atomic Cl adsorbed on Si-terminated TaSi$_{2}$(10$\bar{1}$2) precovered with 7.9 Cl per nm², simulation cell of 1.53 nm² in the surface plane / rev-vdW-DF2 (remark: the surface itself rearranges; the layer rearranges into a lower form than its reference; the layer has a lower arrangement that the search missed; may include a further rebuilding of the surface) / shortest bond from adsorbate Cl to surface Ta 2.61 Å